{"compound": "an N vacancy near the interface of Si3N4 on the polar faces of Al0.25Ga0.75N", "system": "2.3 Å into the amorphous Si3N4 from interface 2, the N face, (000-1), of Al0.25Ga0.75N against Si3N4, at a site bonded to 3 Si", "method": "TASK", "remark": "one site in one model; includes a wider rearrangement of the stack; the defect moves or rebonds away from this site; not converged with the cell's size; the same calculation in HSE06 missed its lab check", "thermodynamic charge transition level ε(+3/-1) referenced to the Al0.25Ga0.75N valence band maximum [eV]": 2.52}
{"compound": "H_i near the Al2O3/Al0.25Ga0.75N(0001) interface", "system": "a-Al2O3/Al0.25Ga0.75N(0001) (Ga face) interface 1, 5.0 Å into the a-Al2O3, 1 O bonded at q = +1, 2 Al bonded at q = -1", "method": "TASK", "remark": "one site in one model; its depth differs with its charge; the same calculation in HSE06 missed its lab check", "thermodynamic charge transition level ε(+1/-1) referenced to the Al0.25Ga0.75N valence band maximum [eV]": 2.59}